Computed values

r²SCAN+rVV10 gives CdInF3 (C2/m) a density of states effective mass of holes of 2.0 m_0, an effective DOS N_v (T = 300 K) of 7e+19 per cm³ and a splitting of the top two valence bands of 2.06 eV.